Calculated properties

| Formula | Symmetry | Case | Method | Remark | Result |
|---|---|---|---|---|---|
| alpha-Ga2O3 | R-3c | Hf replacing Ga (Hf(Ga)), charge state +1 | DFT (r2SCAN) | - | separation between the hafnium atom and each of its 3 nearest oxygen atoms 2.00 Å; k_stretch(Hf–O) for the 3 nearest O atoms 12.4 eV/Å²; 4th to 6th shortest Hf–O interatomic distance 2.13 Å; radial spring constant between hafnium and the 4th to 6th closest oxygen atoms 5.0 eV/Å² |
| ZnInGaO4 | R3m | Hf replacing Zn (Hf(Zn)), ordered structure, +2 charge state | DFT-PBEsol | its small supercell probably lowers the symmetry | separation between the hafnium atom and each of its 3 nearest oxygen atoms 1.98 Å; k_stretch(Hf–O) for the 3 nearest O atoms 15.6 eV/Å²; 4th shortest Hf–O interatomic distance 1.98 Å; bond-stretching force constant k between Hf and its 4th closest O atom 13.6 eV/Å²; 5th shortest Hf–O interatomic distance 2.30 Å; bond-stretching force constant k between Hf and its 5th closest O atom 1.1 eV/Å² |